First-principles data

crystal & space group & system & theory & remark & result & lab value \\
\hline
ordered Hf$_{0.5}$Zr$_{0.25}$Ti$_{0.25}$O$_{2}$ & P$\bar{4}$2m, No. 111 & -1.5% biaxial strain in the (001) plane & PBE & - & conduction-band effective mass 2.16 m₀ & - \\
K3TeF & Pm-3m & -1.2% biaxial strain in the (001) plane & PBE & - & theoretical direct band gap 2.622 eV & - \\
PtCd$_{2}$ & Fm$\bar{3}$m, No. 225 & - & PBE & - & E$_{form}$ -0.22 eV/atom & - \\
CuIn4AuSn4 & C2 & - & LAK & - & density of states N(E) averaged over approximately E$_{F}$ ± 0.2 eV 0.361 states/eV per atom & - \\
TlNb$_{4}$O$_{5}$F & P4/mmm, No. 123 & - & SevenNet-l3i5 (machine-learned potential) & - & bulk elastic modulus 118 GPa & - \\
HfSiC$_{2}$ & Pm, No. 6 & - & PBE & doubtful: the gap is so narrow that the bands may be inverted & conduction-band effective mass 0.68 m₀ & - \\
K2TiMoO6 & P4/mmm & at 15 GPa & r²SCAN & - & relative volume change -6.959 % & - \\
LiTaRu2 & Fm-3m & on the lattice of LiWRu2 & r²SCAN & - & density of states N(E) averaged over approximately E$_{F}$ ± 0.2 eV 0.728 states/eV per atom; ⟨v$_{F}$⟩ 4.343 10⁵ m/s; modulus of rigidity (Hill average) 75.87 GPa; E$_{Hill}$ 205.3 GPa; C$_{11}$ 346.6 GPa; C$_{12}$ 175.9 GPa & - \\
RuCoSi4 & R-3m & - & LAK & - & density of states N(E) averaged over approximately E$_{F}$ ± 0.2 eV 0.303 states/eV per atom & - \\
MgCo$_{3}$O$_{4}$ & P2/m, No. 10 & -2.4% uniaxial strain along [010] & PBEsol & - & unit-cell edge length a 3.060 Å; length of lattice vector b 2.794 Å; lattice parameter c 8.312 Å; calculated density 6.221 g cm⁻³; average nearest-neighbor distance ⟨d$_{NN}$⟩ 2.052 Å; minimum distance from Mg to its nearest neighbors 2.072 Å & - \\
AuInSn$_{3}$ & Cc, No. 9 & +1% biaxial strain in the (100) plane & revPBE & doubtful & strain energy E$_{s}$ 1.257 meV per atom & - \\
CCoTS & Fmm2, No. 42 & -1% biaxial strain in the (001) plane & PBEsol & - & total magnetic moment per atom 0.00 Bohr magnetons per atom & - \\
tetragonal silver thiogallate & - & - & WC & doubtful: it includes the strain energy of another functional's geometry & E$_{form}$ -0.51 eV/atom & formation enthalpy -302.8 kJ/mol (298 K, EMF) \\
ordered CsBr$_{0.5}$I$_{0.5}$ & P4/mmm, No. 123 & - & PBE & - & unit-cell edge length a 4.531 Å; lattice parameter c 9.080 Å; calculated density 4.210 g cm⁻³; average nearest-neighbor distance ⟨d$_{NN}$⟩ 3.896 Å & - \\
chromium monocarbide & Fm$\bar{3}$m, No. 225 & - & PBEsol & - & density of states N(E) averaged over approximately E$_{F}$ ± 0.2 eV 1.025 states/eV per atom; ⟨v$_{F}$⟩ 3.279 10⁵ m/s & - \\
ordered Hf$_{0.25}$Zr$_{0.5}$Ti$_{0.25}$O$_{2}$ & I$\bar{4}$2m, No. 121 & +0.5% uniaxial strain along [110] & r²SCAN & - & theoretical direct band gap 3.990 eV & - \\